{"compound": "Fm-3m KF(100) on Fm-3m LiBr(100)", "method": "r²SCAN+rVV10", "ideal work of separation (W_sep) [J/m2]": 0.311, "d_min (film–substrate) [Å]": 2.86, "interfacial dipole energy [eV]": -1.78}
{"compound": "P63mc CdS (11-20) grown on P21/c HfO2 (111), fit 2", "method": "r²SCAN+rVV10", "ideal work of separation (W_sep) [J/m2]": 0.632, "d_min (film–substrate) [Å]": 2.24, "interfacial dipole energy [eV]": 0.0252}
{"compound": "Fm-3m RbBr (100) grown on Fm-3m CaO (100)", "method": "r²SCAN+rVV10", "ideal work of separation (W_sep) [J/m2]": 0.255, "d_min (film–substrate) [Å]": 3.25, "interfacial dipole energy [eV]": -0.597}
{"compound": "Fm-3m BaO(100) on I4/mmm Na2HgO2(001)", "method": "r²SCAN+rVV10", "ideal work of separation (W_sep) [J/m2]": 0.365, "d_min (film–substrate) [Å]": 2.41, "interfacial dipole energy [eV]": 0.423}
{"compound": "F-43m CdS (110) grown on Pnma CsPbBr3 (010), fit 2", "method": "r²SCAN+rVV10", "ideal work of separation (W_sep) [J/m2]": 0.485, "d_min (film–substrate) [Å]": 2.71, "interfacial dipole energy [eV]": -0.00267}
{"compound": "P42/mnm RuO2 (110) grown on R-3c Ni3C (10-14), fit 2", "method": "r²SCAN+rVV10", "ideal work of separation (W_sep) [J/m2]": 2.55, "d_min (film–substrate) [Å]": 1.84, "junction contact potential [eV]": 1.17}
{"compound": "Fm-3m RbF (100) grown on Pbam Ca2SnO4 (010), fit 2", "method": "r²SCAN+rVV10", "ideal work of separation (W_sep) [J/m2]": 0.732, "d_min (film–substrate) [Å]": 2.29, "interfacial dipole energy [eV]": -1.72}
{"compound": "Fm-3m NaBr (110) grown on I-42d CdSiAs2 (101)", "method": "r²SCAN+rVV10", "ideal work of separation (W_sep) [J/m2]": 0.400, "d_min (film–substrate) [Å]": 2.75, "interfacial dipole energy [eV]": -0.388}
{"compound": "Fm-3m LaS (100) grown on Fm-3m NdSb (100), fit 2", "method": "r²SCAN+rVV10", "ideal work of separation (W_sep) [J/m2]": 0.888, "d_min (film–substrate) [Å]": 3.22, "junction contact potential [eV]": -1.96}
{"compound": "Fm-3m NaBr (110) grown on I-42d CuAlTe2 (110)", "method": "r²SCAN+rVV10", "ideal work of separation (W_sep) [J/m2]": 0.576, "d_min (film–substrate) [Å]": 2.48, "interfacial dipole energy [eV]": -1.53}
{"compound": "Cmc21 Si2N2O(110) on Fd-3m Si(110), fit 2", "method": "r²SCAN+rVV10", "ideal work of separation (W_sep) [J/m2]": 1.72, "d_min (film–substrate) [Å]": 1.77, "interfacial dipole energy [eV]": -0.181}
{"compound": "Fm-3m NaCl (100) grown on Fm-3m LaP (100)", "method": "r²SCAN+rVV10", "ideal work of separation (W_sep) [J/m2]": 0.315, "d_min (film–substrate) [Å]": 2.97, "interfacial dipole energy [eV]": -0.338}
{"compound": "Pna21 MgSiN2 (010) grown on 4H SiC (11-20)", "method": "r²SCAN+rVV10", "ideal work of separation (W_sep) [J/m2]": 4.23, "d_min (film–substrate) [Å]": 1.79, "interfacial dipole energy [eV]": -1.91}
{"compound": "C2/c Ta2O5 (111) grown on R-3c GaF3 (01-12)", "method": "r²SCAN+rVV10", "ideal work of separation (W_sep) [J/m2]": 1.12, "d_min (film–substrate) [Å]": 1.92, "interfacial dipole energy [eV]": -1.77}
{"compound": "Ia-3 Y2O3 (110) grown on Fd-3m C (100)", "method": "r²SCAN+rVV10", "ideal work of separation (W_sep) [J/m2]": 1.77, "d_min (film–substrate) [Å]": 1.41, "interfacial dipole energy [eV]": -3.23}
{"compound": "Fm-3m Pt(110) on Pnma Rb2ZnCl4(001)", "method": "r²SCAN+rVV10", "remark": "this method failed a lab check: work of separation", "ideal work of separation (W_sep) [J/m2]": 0.633}